Within r2SCAN+rVV10, polar orthorhombic (Pca21) HfO2 with Be on 3.12% of the cation sites and compensating vacancies on 1.56% of the O sites (stress-free, one quasi-random Hf31BeO63 cell, single domain, axis 1 the long one and 3 along the polarization as counted from fluorite) (remark: not checked against measurements) is found to have a piezoelectric tensor element e33 of -1.63 C/m2, a piezoelectric tensor element e31 of -1.54 C/m2, a piezoelectric tensor element e32 of -1.46 C/m2, a piezoelectric tensor element e15 of -0.18 C/m2 and a piezoelectric tensor element e24 of 0.56 C/m2.

Within r2SCAN, an O atom (bonded to 1 In, 1 Ga and 1 Zn at 1.80 to 2.15 Å) in a-InGaZnO4 obtained at a quenching rate of 270 K ps⁻¹ (defect-free, melt-quenched sample 3) (remark: such values missed their lab check; a learned potential made the glass) is found to have a ¹⁷O C_Q of 5.58 MHz and a quadrupolar asymmetry parameter η_Q of 0.33.